Calculated properties

| crystal | symmetry | case | method | remark | result |
|---|---|---|---|---|---|
| W2Se3Te | P3m1 | (0001) biaxial strain, ε = +3% | rev-vdW-DF2 | - | energy relative to the unstrained cell 23.22 meV/atom; mean in-plane stress, positive in tension 5.503 GPa |
| CuS | P42/mmc | +3% biaxial strain in the (001) plane | DFT (PBEsol) | doubtful | mean in-plane stress, positive in tension 2.998 GPa |